Computed values

## Tl2WBr6 (101) surface in I4/m, No. 87, 5.9 Å thick film
r2SCAN meta-GGA results
DOS near EF (about ±0.2 eV): 1.251 states/eV per atom

## V2MoS6 in C2/m, No. 12
rVV10 results
DOS near EF (about ±0.2 eV): 0.431 states/eV per atom

## MnFeSi (10-10) surface in P-62m, No. 189, 16.4 Å thick film
DFT (PBEsol) results
DOS near EF (about ±0.2 eV): 0.820 states/eV per atom
spin polarization P close to the Fermi level: 10.47 %
maximum atom-resolved spin moment: 3.151 μ_B

## AgAl (100) surface in P4/mmm, No. 123, 12.8 Å thick film
SOGGA results
DOS near EF (about ±0.2 eV): 0.335 states/eV per atom

## PtPdTe4 in C2/m, (110) surface, 11.9 Å film
HISS results
DOS near EF (about ±0.2 eV): 0.272 states/eV per atom

## NaReF6 in Fm-3m, No. 225
DFT-LDA results
DOS near EF (about ±0.2 eV): 0.961 states/eV per atom
spin polarization P close to the Fermi level: 100 %
maximum atom-resolved spin moment: 1.436 μ_B

## Sr2Ca4La (11-20) surface in P3m1, No. 156, 5.8 Å thick film
HSE06 hybrid DFT results
remark: doubtful
DOS near EF (about ±0.2 eV): 1.181 states/eV per atom

## Ta2CN in P-6m2, No. 187
HSE06 hybrid DFT results
DOS near EF (about ±0.2 eV): 0.419 states/eV per atom